Computed values

Formula, System, Theory, Remark, Quadrupole coupling C_Q of ¹⁷O [MHz]
non-crystalline In-Ga oxide of metal composition In:Ga = 3:1, "O atom (bonded to 4 In; 3.01 Å from the defect) at an O vacancy holding one H (charge -1; as H on metal; the missing O was bonded to 4 In; nearest metals In at 1.7 Å, In at 2.3 Å, In at 2.4 Å, In at 2.7 Å and In at 3.2 Å)", LAK on r2SCAN geometries, "such values missed their lab check; a learned potential made the glass; it may ionize in a larger cell; metals trap two of the electrons, and in HSE06 such forms are almost never as stable as charge +1", 1.94
amorphous In-Ga-Zn oxide (In:Ga:Zn = 2:1:3), "O atom (bonded to 1 In and 3 Zn at 1.92 to 2.20 Å), defect-free, quenched sample 4", HSE06 on r2SCAN geometries, such values missed their lab check; a learned potential made the glass, 1.80